DFT results

formula & system & method & mean Mo-Mo bond length between it and the surface before the kick [angstrom] & mean Mo–F anchoring bond length, pre-kick [angstrom] & net atomic charge from Bader analysis of the Mo atom about to be kicked [e] & mean Bader charge on the bonded F neighbors before the kick [e] & mean Bader charge on the bonded Mo neighbors before the kick [e] \\
\hline
clean Mo(100) + 10.1 F/nm² & recoil ejection of Mo from the surface, kick along the outward normal to the Mo atom, which has 9 Mo-Mo and 2 Mo-F bonds to the surface and lies 1.43 Å below the highest atom, 0.79 nm² cell at 0 K & r2SCAN & 2.94 & 2.12 & 0.59 & -0.66 & 0.28 \\